## YScNb2Ge2 (P4mm, No. 99)
DFT (r2SCAN) results
reflectance at 450 nm: 53 %
reflectance at 550 nm: 50 %
reflectance at 633 nm: 49 %
reflectance at 650 nm: 49 %

## Sc3Ir2Cu (P4/mmm, No. 123)
DFT (r2SCAN) results
reflectance at 450 nm: 36 %
reflectance at 550 nm: 49 %
reflectance at 633 nm: 59 %
reflectance at 650 nm: 61 %

## body-centered cubic palladium
DFT (r2SCAN) results
reflectance at 450 nm: 63 %
reflectance at 550 nm: 70 %
reflectance at 633 nm: 76 %
reflectance at 650 nm: 77 %

## Au4InBiSb2 (I4/mmm, No. 139)
DFT (r2SCAN) results
reflectance at 450 nm: 83 %
reflectance at 550 nm: 80 %
reflectance at 633 nm: 80 %
reflectance at 650 nm: 80 %

## FePd5Au2 (I4/mmm, No. 139)
DFT (r2SCAN) results
reflectance at 450 nm: 58 %
reflectance at 550 nm: 62 %
reflectance at 633 nm: 65 %
reflectance at 650 nm: 65 %

## LaY2Cu4Ga2 (C2/m)
DFT (r2SCAN) results
reflectance at 450 nm: 45 %
reflectance at 550 nm: 61 %
reflectance at 633 nm: 66 %
reflectance at 650 nm: 67 %

## Ba3Mg2Zn4 (C2/m)
DFT (r2SCAN) results
reflectance at 450 nm: 51 %
reflectance at 550 nm: 50 %
reflectance at 633 nm: 63 %
reflectance at 650 nm: 64 %

## Ca8Cu2Al (C2/m, No. 12)
DFT (r2SCAN) results
reflectance at 450 nm: 59 %
reflectance at 550 nm: 66 %
reflectance at 633 nm: 65 %
reflectance at 650 nm: 66 %

## BaPuO2 (R-3m, No. 166)
r²SCAN+U results
reflectance at 450 nm: 19 %
reflectance at 550 nm: 28 %
reflectance at 633 nm: 40 %
reflectance at 650 nm: 42 %

## ZrPd5Si (P4/mmm)
DFT (r2SCAN) results
reflectance at 450 nm: 62 %
reflectance at 550 nm: 59 %
reflectance at 633 nm: 56 %
reflectance at 650 nm: 56 %

## Ca12Cu6In (Im-3, No. 204)
DFT (r2SCAN) results
reflectance at 450 nm: 51 %
reflectance at 550 nm: 66 %
reflectance at 633 nm: 61 %
reflectance at 650 nm: 61 %

## RhIrZn6 (Pmm2, No. 25)
DFT (r2SCAN) results
reflectance at 450 nm: 52 %
reflectance at 550 nm: 56 %
reflectance at 633 nm: 58 %
reflectance at 650 nm: 58 %

## Y3ScAu4 (P4/mmm)
DFT (r2SCAN) results
reflectance at 450 nm: 30 %
reflectance at 550 nm: 37 %
reflectance at 633 nm: 49 %
reflectance at 650 nm: 53 %

## aluminium (Pm-3n, No. 223)
DFT (r2SCAN) results
reflectance at 450 nm: 92 %
reflectance at 550 nm: 92 %
reflectance at 633 nm: 93 %
reflectance at 650 nm: 93 %

## NbW14Mo (Cmmm, No. 65)
DFT (r2SCAN) results
reflectance at 450 nm: 52 %
reflectance at 550 nm: 56 %
reflectance at 633 nm: 57 %
reflectance at 650 nm: 57 %

## Ag8Zn2Sn (C2/m, No. 12)
DFT (r2SCAN) results
reflectance at 450 nm: 72 %
reflectance at 550 nm: 71 %
reflectance at 633 nm: 70 %
reflectance at 650 nm: 70 %

## CaLaNiAu (Amm2, No. 38)
DFT (r2SCAN) results
reflectance at 450 nm: 51 %
reflectance at 550 nm: 55 %
reflectance at 633 nm: 55 %
reflectance at 650 nm: 56 %

## Ni7GaSi2 (I4/mmm, No. 139)
DFT (r2SCAN) results
reflectance at 450 nm: 50 %
reflectance at 550 nm: 60 %
reflectance at 633 nm: 64 %
reflectance at 650 nm: 65 %

## Hf2TiRu3 (P4/mmm, No. 123)
DFT (r2SCAN) results
reflectance at 450 nm: 52 %
reflectance at 550 nm: 55 %
reflectance at 633 nm: 55 %
reflectance at 650 nm: 54 %

## HfTaNb6 (Amm2, No. 38)
DFT (r2SCAN) results
reflectance at 450 nm: 51 %
reflectance at 550 nm: 49 %
reflectance at 633 nm: 59 %
reflectance at 650 nm: 62 %

## Ba2Pt4Ga3Bi (P-4m2, No. 115)
DFT (r2SCAN) results
reflectance at 450 nm: 46 %
reflectance at 550 nm: 61 %
reflectance at 633 nm: 69 %
reflectance at 650 nm: 69 %

## Ca3Pt3Si (C2/m, No. 12)
DFT (r2SCAN) results
reflectance at 450 nm: 44 %
reflectance at 550 nm: 47 %
reflectance at 633 nm: 51 %
reflectance at 650 nm: 52 %

## La2PdCu3Sb4 (P-4m2, No. 115)
DFT (r2SCAN) results
reflectance at 450 nm: 52 %
reflectance at 550 nm: 54 %
reflectance at 633 nm: 54 %
reflectance at 650 nm: 55 %

## Sc4CoCu2Al (R-3m)
DFT (r2SCAN) results
reflectance at 450 nm: 45 %
reflectance at 550 nm: 44 %
reflectance at 633 nm: 46 %
reflectance at 650 nm: 46 %